Q: What does r2SCAN+rVV10 give for a vertical MoTe2/WS2 heterostructure of monolayers?
A: The binding energy is 17.4 meV/Å², the spacing is 3.68 Å and the interface dipole is -0.0476 eV.

Q: What does r2SCAN+rVV10 give for a vertical MoTe2/PtTe2 heterostructure of monolayers?
A: The binding energy is 15.6 meV/Å², the spacing is 3.86 Å and the interface dipole is -0.109 eV.

Q: What does r2SCAN+rVV10 give for InOCl on phosphorene?
A: The binding energy is 11.5 meV/Å², the spacing is 3.43 Å and the interface dipole is -0.0530 eV.

Q: What does r2SCAN+rVV10 give for GeH on BiBrTe?
A: The binding energy is 8.03 meV/Å², the spacing is 2.83 Å and the interface dipole is 0.0335 eV.

Q: What does r2SCAN+rVV10 give for a vertical MgI2/arsenene heterostructure of monolayers?
A: The binding energy is 9.77 meV/Å², the spacing is 3.82 Å and the interface dipole is -0.134 eV.

Q: What does r2SCAN+rVV10 give for Mg(OH)2 on BiTeI?
A: The binding energy is 11.2 meV/Å², the spacing is 2.56 Å and the interface dipole is -0.118 eV.

Q: What does r2SCAN+rVV10 give for InOBr on HfSe2?
A: The binding energy is 10.9 meV/Å², the spacing is 3.45 Å and the interface dipole is -0.0356 eV.

Q: What does r2SCAN+rVV10 give for a vertical WTeS/WSSe heterostructure of monolayers?
A: The binding energy is 18.0 meV/Å², the spacing is 3.45 Å and the interface dipole is 0.0775 eV.

Task: estimate the r2SCAN+rVV10 result for PtS2 on SnSe2.
Answer: binding energy 13.6 meV/Å², spacing 3.40 Å and interface dipole 0.0603 eV

Q: What does r2SCAN+rVV10 give for a vertical HfSeS/MoTeS heterostructure of monolayers?
A: The binding energy is 15.5 meV/Å², the spacing is 3.31 Å and the interface dipole is -0.0291 eV.

Task: estimate the r2SCAN+rVV10 result for a vertical MoSeTe/MoTeSe heterostructure of monolayers.
Answer: binding energy 17.6 meV/Å², spacing 3.69 Å and interface dipole -0.137 eV

Task: estimate the r2SCAN+rVV10 result for a vertical Mo0.25W0.75S2/PtS2 heterostructure of monolayers.
Answer: binding energy 16.1 meV/Å², spacing 3.39 Å and interface dipole -0.0189 eV

Q: What does r2SCAN+rVV10 give for a vertical GaSe/Sb2Te3 heterostructure of monolayers?
A: The binding energy is 13.3 meV/Å², the spacing is 3.56 Å and the interface dipole is -0.0362 eV.

Q: What does r2SCAN+rVV10 give for MoTeSe on HfSe2?
A: The binding energy is 15.5 meV/Å², the spacing is 3.48 Å and the interface dipole is -0.0234 eV.

Task: estimate the r2SCAN+rVV10 result for a vertical HfSe2/Mo0.75W0.25Te2 heterostructure of monolayers.
Answer: binding energy 15.5 meV/Å², spacing 3.66 Å and interface dipole 0.124 eV

Q: What does r2SCAN+rVV10 give for a vertical GeBi2Te4/HfS2 heterostructure of monolayers?
A: The binding energy is 14.0 meV/Å², the spacing is 3.48 Å and the interface dipole is -0.147 eV.